{"compound": "Pt₂GeSi", "space_group": "Pmma", "method": "r2SCAN", "longest Ge bond length in the first coordination shell [Å]": 2.593}